r2SCAN predicts that an Au-on-Co substitution (site 4 of 4) in TiTaCo₈Cu₂ (R3m) (with 4.17% gold) (remark: doubtful) has a near-Fermi-level density of states (DOS, window half-width ≈ 0.4 eV) of 0.865 states/eV per atom, a spin polarisation near the Fermi level of -49.46 %, a total magnetic moment per cell of 30.69 μB and a largest atomic spin magnetic moment of 1.753 μB.